Computed values

Crystal  Symmetry  Case  Theory  Remark  Result  experimental value
ZrCoBC  P4/nmm, tetragonal  -  PBEsol  -  lowest optical phonon at the zone centre (negative if imaginary) 120.8 cm⁻¹  -
Mo₃ReS₄Se₄  P3m1, trigonal  Te(Se) (site 3 of 4), 1 out of 12  r2SCAN+D3(BJ)  -  lattice constant a 3.247 Å; lattice constant c 25.28 Å; mean distance from the doped site to its 3 nearest neighbours 2.696 Å; change in volume per atom 1.216 %  -
Ba₂PdPH(0 1 0) surface  P2₁/m, monoclinic  t_film = 6.6 Å  HSE06  -  surface energy 0.55 J/m²  -
Y₃Rh₂Ag(1 0 1) surface  P4/mmm, tetragonal  t_film = 9.7 Å  r²SCAN  -  surface energy 1.57 J/m²  -
In₂Ga₂S₃Se₃(1 0 0) surface  C2, monoclinic  t_film = 14.3 Å  mBEEF  doubtful: it includes the strain energy of another functional's geometry  surface energy 0.22 J/m²  -
SrZn₂(10-10) surface  P6₃/mmc, hexagonal  t_film = 15.0 Å  HSE12s  doubtful: it includes the strain energy of another functional's geometry  surface energy 0.49 J/m²  -
MgMn₂O₈  -  W(Mn) in a sheet, 1 out of 6  mTASK  -  net spin moment of the cell 1 μB  -
TiNiAg  I4mm, tetragonal  Al(Ni), 1 out of 9  PET-OMat-S (machine-learned potential)  -  substitution energy 0.44 eV  -
ScNi₂Au  P4/mmm, tetragonal  neutral Sc(Au), calculated in a cell of 32 atoms  LDA  -  density of states within about 0.4 eV of the Fermi level 0.359 states/eV per atom  -
BaCaCuO₃  P-1, triclinic  -  r²SCAN  -  density of states within about 0.4 eV of the Fermi level 0.121 states/eV per atom  -
Ru4Ir  R-3m  neutral Ir vacancy, 35-atom cell  r2SCAN+D3(BJ)-ATM+SOC  -  density of states within about 0.4 eV of the Fermi level 1.013 states/eV per atom  -
CsTlZn₂Sb₂(11-20) surface  P-3m1, trigonal  t_film = 9.0 Å  r²SCAN  -  surface energy 0.37 J/m²  -
Y₂HfZrN₄  P2/m, monoclinic  neutral v(Hf), 64-atom cell, chemical potentials of the pure elements  r²SCAN  doubtful  formation energy 3.64 eV  -
Ni₅Si  Cmmm, orthorhombic  -  PET-OMat-S (machine-learned potential)  without LO-TO splitting  highest zone-center phonon 319 cm⁻¹  -
NiAs-type titanium(II) sulfide(11-20) surface  -  t_film = 14.4 Å  AM05  -  density of states within about 0.2 eV of the Fermi level 0.771 states/eV per atom  -
chalcopyrite zinc tin phosphide  -  -  HSE06  -  computed widest gap near the Fermi level 1.687 eV; computed gap between filled and empty levels 1.687 eV  band gap 1.62 eV
V₂WB₆  P6/mmm, hexagonal  Ti(V), 1 out of 6  PBEsol  -  density of states within about 0.4 eV of the Fermi level 0.417 states/eV per atom  -
Ca₂ScAgTe₄  P2/m, monoclinic  -  r²SCAN  -  volume 29.6 Å³ per atom  -
UAsTe(1 0 0) surface  P4/nmm, tetragonal  t_film = 6.1 Å  PBEsol  -  surface energy 1.12 J/m²  -
AgAl₄  C2/m, monoclinic  Si(Al), 1 out of 24  HSE06  -  density of states within about 0.4 eV of the Fermi level 0.308 states/eV per atom  -
CaMgRuH₆  F-43m, cubic  Be(Mg), 1 out of 8  GW (G₀W₀@r2SCAN)  -  computed widest gap near the Fermi level 3.904 eV; computed gap between filled and empty levels 3.904 eV  -
TiPdNi₂Ge₂  P4mm, tetragonal  As(Ge) (next to 4 Ni, 4 Pd and 1 Ti), 1 out of 8  optB88-vdW  doubtful: it includes the strain energy of another functional's geometry  substitution energy -0.18 eV  -
AgInSn(11-20) surface  R3m, rhombohedral  t_film = 8.4 Å  PBEsol  -  work function 4.11 eV  -
Y₃GeC  Pm-3m, cubic  -  PBEsol  -  bulk modulus 88 GPa  -
Ni₄ZnAl  C2/m, monoclinic  -  r²SCAN  -  density of states within about 0.2 eV of the Fermi level 0.753 states/eV per atom  -
Cr₂Co  I4/mmm, tetragonal  -  r²SCAN  -  density of states within about 0.2 eV of the Fermi level 0.654 states/eV per atom; mean Fermi velocity 3.658 10⁵ m/s  -
V3N2  R-3c  -  r²SCAN  -  volume 9.7 Å³ per atom  -
Sc₂FePt  Fm-3m, cubic  Al(Fe), 1 out of 8  PET-OMat-S (machine-learned potential)  -  substitution energy -0.68 eV  -
LaPd₅P  P4/mmm, tetragonal  As(P), 1 out of 4  r²SCAN  -  lattice constant a 4.106 Å; lattice constant c 7.190 Å; mean distance from the doped site to its 8 nearest neighbours 2.540 Å; change in volume per atom 1.032 %  -
PtAg₃  Pm-3m, cubic  -  r²SCAN  -  density of states within about 0.4 eV of the Fermi level 0.291 states/eV per atom  -
Zr3VC2  P63/mmc  neutral C vacancy, 36-atom cell  r²SCAN  not the ground state; doubtful: the cells may differ in a second way, such as a distortion that only some of them made, so their differences needn't come from the stated change  largest shift of a host atom 0.426 Å  -
InAlGa₂P₃As  Pm, monoclinic  -  HSE12  -  computed band gap 2.10 eV  -